Calculated properties

PBEsol on r²SCAN+rVV10 geometries gives a freestanding (111)-oriented nonpolar Pbcn HfO2 thin film with a thickness of 5 cation layers (Miller indices referred to a 4.9 × 5.7 × 5.2 Å cell, 1 HF adsorbed per 48 Å² surface cell on each side) (remark: not checked against measurements; sensitive to the arrangement of H) an absolute difference in E_vac between the top and bottom surfaces of 0.00 eV.